With r2SCAN+rVV10, we obtain for CHLiO2 [C2/c] an energy separation between the two highest valence bands of 0.00 eV.
With r2SCAN, we obtain for BeLi2B2O5 [C2/c] an average Bader volume of Li of 3.1 Å^3, an average Bader volume of Be of 1.4 Å^3, an average Bader volume of B of 1.5 Å^3 and an average Bader volume of O of 15.5 Å^3.
With r2SCAN, we obtain for ordered W0.5Mo0.5 [Cm] an average Bader volume of W of 16.4 Å^3 and an average Bader volume of Mo of 15.1 Å^3.
Calculations on Cs4K3BaCl8 [R-3m] with r2SCAN+rVV10 yield a minimum Ba–Cl interatomic distance of 3.11 Å, a minimum K–Cl interatomic distance of 3.14 Å and a minimum Cs–Cl interatomic distance of 3.46 Å.
Calculations on intermetallic HfPtGa [P-62m] with r2SCAN yield a Hf 5d orbital occupancy per atom of 2.9, a Hf 5d-band center vs. E_F (occupied states) of -3.22 eV, a Pt 5d orbital occupancy per atom of 8.8, a Pt 5d-band center vs. E_F (occupied states) of -4.52 eV, a Ga 4s orbital occupancy per atom of 1.1 and a Ga 4s-band center vs. E_F (occupied states) of -7.46 eV.
With r2SCAN, we obtain for Rb3BiO3 [P213] an elastic tensor component C11 of 28.9 GPa, an elastic tensor component C12 of 14.7 GPa and an elastic tensor component C44 of 10.0 GPa.
Calculations on Sr3CeTh2N6 (strontium cerium thorium nitride) [C2/m] with r2SCAN yield an electric field gradient V_zz at Ce of 14.5 ×10²¹ V/m², an asymmetry parameter η of the Ce EFG tensor of 0.00, an electric field gradient V_zz at Th of 38.1 ×10²¹ V/m², an asymmetry parameter η of the Th EFG tensor of 0.01, a magnitude of the Th quadrupole coupling constant of 2865 MHz and a highest NQR transition frequency for Th of 859 MHz.
With r2SCAN+rVV10 shifted to the HSE06 gap, we obtain for Cs4InBr5 [I4] an index of refraction at 589 nm for light polarized perpendicular to the c-axis of 1.80 and an index of refraction for c-polarized light (589 nm) of 1.82.